Computed values

formula & theory & remark & result \\
\hline
amorphous In55Sn31Ga14 oxide & r²SCAN+rVV10 & a learned potential made the glass & gravimetric density 6.697 g/cm3; elastic modulus 123 GPa; average coordination number of the cations 5.68; average nearest-neighbor bond length 2.108 Å; ΔE$_{form}$ -1.81 eV atom⁻¹ \\
amorphous Zr72Al28 oxide & r²SCAN+rVV10 & a learned potential made the glass & gravimetric density 4.970 g/cm3; elastic modulus 135 GPa; average coordination number of the cations 5.94; average nearest-neighbor bond length 2.061 Å; ΔE$_{form}$ -3.54 eV atom⁻¹ \\
amorphous silicon aluminum sodium oxide (Si$_{0.59}$Al$_{0.31}$Na$_{0.1}$O$_{1.695}$) & r²SCAN with HSE06's shift & a learned potential made the glass & calculated Tauc band gap 6.50 eV; refractive index (633 nm) 1.513 \\
amorphous Fe56B30Ta14 & DFT-r2SCAN & a learned potential made the glass & gravimetric density 9.279 g/cm3; mean coordination number 11.7; average nearest-neighbor bond length 2.469 Å; ΔE$_{form}$ -0.0499 eV atom⁻¹ \\
amorphous Hf80Al20 oxynitride with 46% N & r²SCAN+rVV10 & a learned potential made the glass & gravimetric density 9.061 g/cm3; elastic modulus 172 GPa; average coordination number of the cations 5.64; average nearest-neighbor bond length 2.096 Å; ΔE$_{form}$ -2.67 eV atom⁻¹ \\
amorphous tantalum hafnium zirconium oxide (Ta$_{0.5}$Hf$_{0.4}$Zr$_{0.1}$O$_{2.25}$) & r²SCAN+rVV10 & a learned potential made the glass & gravimetric density 8.197 g/cm3; elastic modulus 112 GPa; average coordination number of the cations 6.16; average nearest-neighbor bond length 2.052 Å; ΔE$_{form}$ -3.34 eV atom⁻¹ \\
a-Si$_{0.31}$C$_{0.425}$N$_{0.264}$:H (13 at.% H, density 2.996 g/cm³) & r²SCAN+rVV10 & a learned potential made the glass & elastic modulus 313 GPa; mean coordination number 3.63; average nearest-neighbor bond length 1.705 Å; ΔE$_{form}$ -0.207 eV atom⁻¹; hydrostatic pressure P 10 GPa \\
amorphous Al83Ti17 oxide & DFT-r2SCAN & a learned potential made the glass & static relative permittivity ε$_{r}$ 11.0 \\
amorphous Si47B35Ge18 oxide & DFT-r2SCAN & a learned potential made the glass & static relative permittivity ε$_{r}$ 3.90 \\
amorphous tin germanium silicon zinc oxide (Sn$_{0.53}$Ge$_{0.25}$Si$_{0.13}$Zn$_{0.09}$O$_{1.91}$) & r²SCAN with HSE06's shift & a learned potential made the glass & calculated Tauc band gap 2.89 eV; refractive index (633 nm) 1.891 \\
amorphous Ga28Ge22Se35Te15 & DFT-r2SCAN & a learned potential made the glass & static relative permittivity ε$_{r}$ 16.8 \\
a-S-Sb-Ge (33 at.% Sb and 31 at.% Ge, balance S) & r²SCAN+rVV10 & a learned potential made the glass & gravimetric density 4.599 g/cm3; elastic modulus 33.1 GPa; mean coordination number 3.00; average nearest-neighbor bond length 2.534 Å; ΔE$_{form}$ -0.0672 eV atom⁻¹ \\